DFT results

When Zn incorporated on the Al sublattice (Zn(Al)) in ordered AlP0.25As0.5Sb0.25 (space group I-42m) (on 1 of 16 sublattice sites) is calculated with r²SCAN, the cell parameter a is 5.736 Å, the c is 11.53 Å, the ⟨dNN⟩ (dopant site, 4-fold coordination) is 2.493 Å and the change in cell volume per atom is -0.170 %.

We ran r²SCAN on Sn incorporated on the Cd sublattice (Sn(Cd)) in stannite CdCu2GeSe4 (space group I-42m) (on 1 of 4 sublattice sites) and found that its cell parameter a is 5.852 Å, its c is 10.98 Å, its ⟨dNN⟩ (dopant site, 4-fold coordination) is 2.848 Å and its change in cell volume per atom is 1.760 %.

We ran r²SCAN on Al incorporated on the Zn sublattice (Al(Zn)) in ZnCaF5 (space group C2/c) (on 1 of 4 sublattice sites) and found that its cell parameter a is 8.929 Å, its b-axis lattice constant is 6.300 Å, its c is 7.697 Å, its ⟨dNN⟩ (dopant site, 6-fold coordination) is 1.811 Å and its change in cell volume per atom is -2.009 %.

When Mo2Al (space group P-3m1) is calculated with r²SCAN, the cell parameter a is 4.421 Å, the c is 2.716 Å, the crystallographic density Dx is 7.908 g/cc, the mean NN distance is 2.664 Å and the shortest nearest-neighbor distance is 2.638 Å.

When As substituting for Al in B2 CoAl (space group Pm-3m) (1 in 16) is calculated with GGA-PBEsol, the cell parameter a is 2.826 Å, the ⟨dNN⟩ (dopant site, 8-fold coordination) is 2.402 Å and the change in cell volume per atom is 0.396 %.

When Nb incorporated on the Mn sublattice (Nb(Mn)) (next to 7 Al and 5 Mn) in rhombohedral Al8Mn5 (on 1 of 10 sublattice sites) is calculated with r²SCAN (remark: doubtful), the cell parameter a is 13.01 Å, the c is 7.963 Å, the ⟨dNN⟩ (dopant site, 12-fold coordination) is 2.771 Å and the change in cell volume per atom is 3.653 %.

We ran r²SCAN on ordered Ge0.25Si0.75 (space group P31m) and found that its cell parameter a is 6.698 Å and its c is 6.396 Å.

We ran HSE on S incorporated on the O sublattice (S(O)) (site 1 of 3) in double perovskite HfLa2MgO6 (on 1 of 24 sublattice sites) and found that its cell parameter a is 5.706 Å, its b-axis lattice constant is 5.865 Å, its c is 9.902 Å, its ⟨dNN⟩ (dopant site, 2-fold coordination) is 2.360 Å and its change in cell volume per atom is 3.069 %.

We ran GGA-PBEsol on Cd incorporated on the Sb sublattice (Cd(Sb)) in PtLaSb (space group P6_3/mmc) (on 1 of 8 sublattice sites) (remark: doubtful: the cell's symmetry or starting geometry may have kept it from a lower structure) and found that its cell parameter a is 4.576 Å, its c is 8.104 Å, its ⟨dNN⟩ (dopant site, 3-fold coordination) is 2.670 Å and its change in cell volume per atom is -0.435 %.

We ran r2SCAN+rVV10 on Ge incorporated on the Sb sublattice (Ge(Sb)) in Sn2Sb2Se5 (space group P-3m1) (on 1 of 8 sublattice sites) and found that its cell parameter a is 4.092 Å, its c is 16.48 Å, its ⟨dNN⟩ (dopant site, 6-fold coordination) is 2.876 Å and its change in cell volume per atom is -1.801 %.

We ran HSE on O incorporated on the F sublattice (O(F)) (next to 2 Cd) in ordered RbMg0.5Cd0.5F3 (space group P4/mmm) (on 1 of 18 sublattice sites) and found that its cell parameter a is 6.015 Å, its c is 4.313 Å, its ⟨dNN⟩ (dopant site, 2-fold coordination) is 2.161 Å and its change in cell volume per atom is 0.615 %.

When Y8P3Te4Se (space group R-3m) is calculated with r²SCAN, the cell parameter a is 8.278 Å and the c is 21.15 Å.